- unsupported 4-cation-layer slab model of the rutile (P42/mnm) TiO2 (110) surface, 2×1 cell, with 2 HCl taken up on each face per 38 Å² cell: r2SCAN+rVV10 (remark: not checked against measurements) effective coordination number in cation layer 1 from the surface, averaged over both faces 5.8, effective coordination number in cation layer 2 from the surface, averaged over both faces 5.9